{"formula": "amorphous SiO2 with 4.1 OH per nm²", "case": "reaction O-H* + RuCpEt(CO)2 → O-Ru(C5H5)(CO)2* + C2H6 (RuCpEt(CO)2 = dicarbonyl(cyclopentadienyl)(ethyl)ruthenium) at a full inhibitor layer of bis(dimethylamino)dimethylsilane (bound by SiMe2(NMe2)2 + H* → SiC4H12N* + C2H7N; 2.1 per nm²), less one molecule per cell,, 1.45 nm² cell, gas at 10 Pa", "xc": "transition-state theory on rev-vdW-DF2//r2SCAN+rVV10", "remark": "not checked against measurements; one patch of a glass that a learned potential made; the reference layer relaxed to a lower form; the slab has a lower form; with estimated vibrations", "log10 of the net rate per site in s⁻¹, ignoring competing reactions (150 °C)": -15.3, "log10 of the net rate per site in s⁻¹, ignoring competing reactions (250 °C)": -12.7, "log10 of the net rate per site in s⁻¹, ignoring competing reactions (350 °C)": -10.8}
{"formula": "amorphous HfO₂ with 6.7 OH/nm²", "case": "reaction [C6H6N]* + ZrCl4 → Cl* + [C6H6N]ZrCl3 at a full inhibitor layer of aniline (bound by aniline + OH* → C6H6N* + H2O; 4.2 per nm²), 1.19 nm² periodic slab, gas held at 10 Pa", "xc": "transition-state theory on optB88-vdW//r2SCAN+rVV10", "remark": "not checked against measurements; one patch of a glass that a learned potential made; with estimated vibrations", "log10 of the net rate per site in s⁻¹, ignoring competing reactions (150 °C)": -8.2, "log10 of the net rate per site in s⁻¹, ignoring competing reactions (250 °C)": -6.8, "log10 of the net rate per site in s⁻¹, ignoring competing reactions (350 °C)": -5.9}